DFT-LDA predicts that a neutral missing Li atom (v_Li) in ilmenite-type LiAsO3 (40-atom supercell) has a total spin moment per cell of 0.999 μB and a highest spin magnetic moment among all atomic sites of 0.072 μB.

DFT (PBEsol) gives a substitutional Sn impurity at the Mn site (Sn_Mn) (site 1 of 2) in hausmannite (Mn3O4) (1/12 substitution) (remark: doubtful: the moment doesn't fit the electron count, so bands are partly filled on this k-mesh) a total spin moment per cell of 16.61 μB and a highest spin magnetic moment among all atomic sites of 4.043 μB.

DFT-LDA gives Cd substituting for Au in AuBr (P42/ncm) (1 in 16) (remark: doubtful) a total spin moment per cell of 0.001 μB and a highest spin magnetic moment among all atomic sites of 0.000 μB.

r2SCAN+D3(BJ) predicts that B substituting for Si (site 2 of 2) in Ge3Si3N8 (C2) (1 in 6) has a total spin moment per cell of 1 μB and a highest spin magnetic moment among all atomic sites of 0.119 μB.

DFT (PBE) predicts that a neutral missing Sb atom (v_Sb) in InSb (P3m1, No. 156) (36-atom supercell) (remark: doubtful) has a total spin moment per cell of 0.093 μB and a highest spin magnetic moment among all atomic sites of 0.008 μB.

HSE03 gives a substitutional Br impurity at the Se site (Br_Se) (next to 2 Hf and 1 Pt) in HfPtS2Se2 (Pm, No. 6) (1/8 substitution) (remark: doubtful) a total spin moment per cell of 0.000 μB and a highest spin magnetic moment among all atomic sites of 0.000 μB.

PBE+D3 gives a neutral missing Ga atom (v_Ga) in zinc blende GaSb (32-atom supercell) a total spin moment per cell of 0.950 μB and a highest spin magnetic moment among all atomic sites of 0.109 μB.

PBE+U predicts that a neutral missing Si atom (Va_Si) (site 1 of 2) in InSi2VO8 (I-4m2, No. 119) (36-atom supercell) has a total spin moment per cell of 4 μB and a highest spin magnetic moment among all atomic sites of 1.158 μB.

LAK predicts that a substitutional N impurity at the O site (N_O) (site 1 of 2) in Y4AsO4Cl (P2/m, No. 10) (dopant: N, 25%) (remark: doubtful: the moment doesn't fit the electron count, so bands are partly filled on this k-mesh) has a total spin moment per cell of 0.667 μB and a highest spin magnetic moment among all atomic sites of 0.244 μB.

mBJ predicts that a substitutional Hf impurity at the La site (Hf_La) in KLaTi2O6 (P4/mmm, No. 123) (1/4 substitution) (remark: doubtful) has a total spin moment per cell of 1 μB.

DFT (PBE) predicts that a neutral missing Si atom (v_Si) (site 1 of 3) in ordered Hf0.25Ti0.25Zr0.5SiO4 (C2, No. 5) (24-atom supercell) has a total spin moment per cell of 4 μB and a highest spin magnetic moment among all atomic sites of 0.633 μB.

DFT (PBE) predicts that a substitutional S impurity at the I site (S_I) (site 2 of 2) in Cs2SnBr3I3 (Fmm2, No. 42) (dopant: S, 16.7%) has a total spin moment per cell of 1 μB and a highest spin magnetic moment among all atomic sites of 0.341 μB.